Computed values

alpha-sodium disulfide | HSEsol | calculated direct band gap: 2.761 eV
tetragonal PbTiO3 (space group P4mm) | DFT (PBEsol) (remark: doubtful) | m_e*: 0.80 m0